Calculated properties

HISS run on intermetallic TaFeCo4 (F-43m, cubic) finished: density of states within about 0.4 eV of the Fermi energy = 0.312 states/eV per atom, spin polarization ratio near the Fermi energy = -2.77 %, largest local magnetic moment (spin contribution) = 3.338 μB
r²SCAN run on zirconium iridium antimonide (Zr10IrSb5) (C2, monoclinic), Ta at the Zr position (site 4 of 6), 1 in 20 finished: density of states within about 0.4 eV of the Fermi energy = 0.706 states/eV per atom
r²SCAN run on intermetallic Ag3CuIn8 (P422, tetragonal), neutral antisite Cu on the Ag sublattice (site 1 of 3), 24-atom cell finished: density of states within about 0.4 eV of the Fermi energy = 0.363 states/eV per atom
r²SCAN run on intermetallic V6RuPd (Pm-3, cubic) finished: density of states within about 0.4 eV of the Fermi energy = 0.889 states/eV per atom
vdW-DF2 run on Ta4Pt5Zn (P4/mmm), Pd substituting for Pt (site 1 of 3), 4% Pd finished: density of states within about 0.4 eV of the Fermi energy = 0.542 states/eV per atom
AM05 run on molybdenum selenide (MoSe2) (Pa-3, cubic) finished: density of states within about 0.4 eV of the Fermi energy = 0.588 states/eV per atom, spin polarization ratio near the Fermi energy = -14.26 %, largest local magnetic moment (spin contribution) = 1.865 μB
mBEEF run on CaYPt4Sn2 (P-6m2) finished: density of states within about 0.4 eV of the Fermi energy = 0.471 states/eV per atom
r²SCAN run on intermetallic Pd6CuGa (P4/mmm, tetragonal), neutral Pd vacancy (site 1 of 2), 32-atom cell finished: density of states within about 0.4 eV of the Fermi energy = 0.822 states/eV per atom
r²SCAN+SOC run on zirconium hafnium sulfide (ZrHf2S) (Cmcm, orthorhombic) finished: density of states within about 0.4 eV of the Fermi energy = 0.563 states/eV per atom
optB88-vdW run on intermetallic Bi2Pd (Fm-3m, cubic), neutral antisite Pd on the Bi sublattice, 24-atom cell finished: density of states within about 0.4 eV of the Fermi energy = 0.542 states/eV per atom
PBEsol+D3(BJ) run on La4B2O5 (C2/m, monoclinic) finished: density of states within about 0.4 eV of the Fermi energy = 0.373 states/eV per atom
LDA+U+SOC run on intermetallic Gd2Pd6In (P-3m1, trigonal) finished: density of states within about 0.4 eV of the Fermi energy = 0.372 states/eV per atom, largest local magnetic moment (spin contribution) = 6.871 μB, maximum on-site orbital magnetic moment (absolute value) = 0.010 μB
HISS run on PtAgBi6 (R-3), Au substituting for Ag, 1 in 4 (remark: doubtful) finished: density of states within about 0.4 eV of the Fermi energy = 0.367 states/eV per atom
HSE run on vanadium niobium tantalum carbide (VNb2TaC4) (P4/mmm, tetragonal), W at the Nb position, 1 in 8 (remark: doubtful: the cells may differ in a second way, such as a distortion that only some of them made, so their differences needn't come from the stated change) finished: density of states within about 0.4 eV of the Fermi energy = 0.342 states/eV per atom
r²SCAN run on intermetallic RuCo2Cu (P4/mmm, tetragonal), neutral Ru vacancy, 32-atom cell finished: density of states within about 0.4 eV of the Fermi energy = 0.621 states/eV per atom, spin polarization ratio near the Fermi energy = -33.48 %, total spin magnetic moment of the cell = 44.37 μB, largest local magnetic moment (spin contribution) = 2.124 μB
HSE run on intermetallic Ba2Zn3In4Sn (P-4m2, tetragonal) finished: density of states within about 0.4 eV of the Fermi energy = 0.339 states/eV per atom
HSE run on CuMo7N8 (P3m1), far pair finished: density of states within about 0.4 eV of the Fermi energy = 0.315 states/eV per atom
AM05 run on yttrium palladium antimonide (YPd6Sb) (P4/mmm, tetragonal) finished: density of states within about 0.4 eV of the Fermi energy = 0.451 states/eV per atom
r²SCAN+rVV10 run on intermetallic CoPtNi3Al3 (P4mm, tetragonal), neutral antisite Ni on the Co sublattice, 32-atom cell finished: density of states within about 0.4 eV of the Fermi energy = 0.667 states/eV per atom
r²SCAN+SOC run on niobium gallium antimonide (Nb5GaSb2) (C2/c, monoclinic), neutral antisite Nb on the Sb sublattice, 32-atom cell finished: density of states within about 0.4 eV of the Fermi energy = 0.599 states/eV per atom
HSE run on infinite-layer CaCuO2, W at the Ca position, 1 in 8 finished: density of states within about 0.4 eV of the Fermi energy = 0.209 states/eV per atom
r²SCAN run on GeSi12C3 (Cm, monoclinic), N at the C position (site 1 of 3), 1 in 6 (remark: doubtful: the cells may differ in a second way, such as a distortion that only some of them made, so their differences needn't come from the stated change) finished: density of states within about 0.4 eV of the Fermi energy = 0.093 states/eV per atom
MS0 run on TaMoSe4, neutral Se vacancy (next to 1 Mo and 2 Ta) in a sheet, 36-atom cell finished: density of states within about 0.4 eV of the Fermi energy = 0.386 states/eV per atom
mBEEF run on intermetallic Zr5Zn (P4/mmm, tetragonal) finished: density of states within about 0.4 eV of the Fermi energy = 1.165 states/eV per atom
HSE run on intermetallic Nb13Rh3 (Amm2, orthorhombic) finished: density of states within about 0.4 eV of the Fermi energy = 0.632 states/eV per atom
vdW-DF2 run on Sc4InN3 (P63/mmc), Ta substituting for Sc (3-fold site), 1 in 24 finished: density of states within about 0.4 eV of the Fermi energy = 0.276 states/eV per atom
r²SCAN run on C49 ZrSi2, Sc at the Zr position, 25% Sc (remark: doubtful: the average over energy may be far from the value at the Fermi level itself, and can even change the other way) finished: density of states within about 0.4 eV of the Fermi energy = 0.184 states/eV per atom
BEEF-vdW run on platinum aluminum oxide (PtAlO4) (Pmmm, orthorhombic) finished: density of states within about 0.4 eV of the Fermi energy = 0.554 states/eV per atom
r²SCAN+SOC run on intermetallic Ta5VSn2 (P-4m2, tetragonal) finished: density of states within about 0.4 eV of the Fermi energy = 1.013 states/eV per atom
rev-vdW-DF2 run on Ca2Rh3CuSb4 (P-4m2), neutral H interstitial, 30-atom cell finished: density of states within about 0.4 eV of the Fermi energy = 0.527 states/eV per atom
HSE run on molybdenum manganese gallium carbide (Mo3MnGa2C2) (P3m1, trigonal), neutral interstitial N atom, 32-atom cell finished: density of states within about 0.4 eV of the Fermi energy = 0.360 states/eV per atom, spin polarization ratio near the Fermi energy = 6.31 %, total spin magnetic moment of the cell = 10.59 μB, largest local magnetic moment (spin contribution) = 3.458 μB
r²SCAN+D3(BJ) run on hafnium zirconium tantalum sulfide (Hf3ZrTaS10) (P3m1, trigonal), Nb at the Hf position (site 2 of 3), 1 in 9 finished: density of states within about 0.4 eV of the Fermi energy = 0.293 states/eV per atom